We ran ωB97X-D3(BJ) on gaseous TeH(NHtBu) (name: (tert-butylamido)hydridotellurium) and found that its Hirshfeld charge on the Te atom is 0.11 e, its Hirshfeld charge on the lone H on the central Te is -0.02 e and its Hirshfeld charge on the tert-butylamido ligand is -0.09 e.